First-principles data

CsLaSiS4 in P21/m / r2SCAN+rVV10 / DOS effective mass m_d* of the conduction band 2.3 m₀ / conduction-band effective DOS at 300 K 8.8e+19 per cm³ / ΔE to next CB 0.26 eV / hole mass 1.1 m₀ / hole DOS mass m_dh 4.1 m₀ / effective valence band density of states (300 K) 2e+20 per cm³
Fr2SCl6 in Fm-3m / r2SCAN+rVV10 / DOS effective mass m_d* of the conduction band 1.8 m₀ / conduction-band effective DOS at 300 K 5.8e+19 per cm³ / ΔE to next CB 0.70 eV / hole mass 3.1 m₀ / hole DOS mass m_dh 10 m₀ / effective valence band density of states (300 K) 8e+20 per cm³
C₈H₁₀CuNS in No. 146 / r2SCAN+rVV10 / DOS effective mass m_d* of the conduction band 2.2 m₀ / conduction-band effective DOS at 300 K 8.2e+19 per cm³ / ΔE to next CB 0.22 eV / hole mass 9.5 m₀ / hole DOS mass m_dh 11 m₀ / effective valence band density of states (300 K) 8.8e+20 per cm³
CaSc2Te4 in Imma / r2SCAN+rVV10 / DOS effective mass m_d* of the conduction band 0.54 m₀ / conduction-band effective DOS at 300 K 1e+19 per cm³ / ΔE to next CB 0.07 eV / hole mass 0.49 m₀ / hole DOS mass m_dh 0.52 m₀ / effective valence band density of states (300 K) 9.3e+18 per cm³
Ag2Hg7P8I6 in C2/m / r2SCAN+rVV10 / DOS effective mass m_d* of the conduction band 0.86 m₀ / conduction-band effective DOS at 300 K 2e+19 per cm³ / ΔE to next CB 0.70 eV / hole mass 0.70 m₀ / hole DOS mass m_dh 1.9 m₀ / effective valence band density of states (300 K) 6.8e+19 per cm³
LiSmO₂ in No. 14 / r2SCAN meta-GGA / DOS effective mass m_d* of the conduction band 2.4 m₀ / conduction-band effective DOS at 300 K 9.6e+19 per cm³ / ΔE to next CB 0.26 eV / hole mass 1.6 m₀ / hole DOS mass m_dh 2.2 m₀ / effective valence band density of states (300 K) 8.5e+19 per cm³
Li2ZrN2 in P-3m1 / r2SCAN meta-GGA / DOS effective mass m_d* of the conduction band 2.8 m₀ / conduction-band effective DOS at 300 K 1.2e+20 per cm³ / ΔE to next CB 2.60 eV / hole mass 0.62 m₀ / hole DOS mass m_dh 1.4 m₀ / effective valence band density of states (300 K) 4.2e+19 per cm³
TlZrS₂F in No. 11 / r2SCAN meta-GGA / DOS effective mass m_d* of the conduction band 2.0 m₀ / conduction-band effective DOS at 300 K 7e+19 per cm³ / ΔE to next CB 0.27 eV / hole mass 0.66 m₀ / hole DOS mass m_dh 1.3 m₀ / effective valence band density of states (300 K) 3.5e+19 per cm³
C9H11NOS in P-1 / r2SCAN+rVV10 / DOS effective mass m_d* of the conduction band 20 m₀ / conduction-band effective DOS at 300 K 2.2e+21 per cm³ / ΔE to next CB 0.06 eV / hole mass 7.7 m₀ / hole DOS mass m_dh 5.3 m₀ / effective valence band density of states (300 K) 3e+20 per cm³
Bi₂O₂ICl in No. 99 / r2SCAN+rVV10 / DOS effective mass m_d* of the conduction band 0.44 m₀ / conduction-band effective DOS at 300 K 7.3e+18 per cm³ / ΔE to next CB 0.69 eV / hole mass 0.78 m₀ / hole DOS mass m_dh 3.2 m₀ / effective valence band density of states (300 K) 1.5e+20 per cm³
Cs2CeSc2Se6 in C2/m / r2SCAN+rVV10 / DOS effective mass m_d* of the conduction band 34 m₀ / conduction-band effective DOS at 300 K 4.9e+21 per cm³ / ΔE to next CB 0.16 eV / hole mass 1.2 m₀ / hole DOS mass m_dh 2.4 m₀ / effective valence band density of states (300 K) 9.6e+19 per cm³
Sr₅Si₂N₆ in No. 15 / r2SCAN meta-GGA / DOS effective mass m_d* of the conduction band 0.44 m₀ / conduction-band effective DOS at 300 K 7.2e+18 per cm³ / ΔE to next CB 0.57 eV / hole mass 1.4 m₀ / hole DOS mass m_dh 1.9 m₀ / effective valence band density of states (300 K) 6.7e+19 per cm³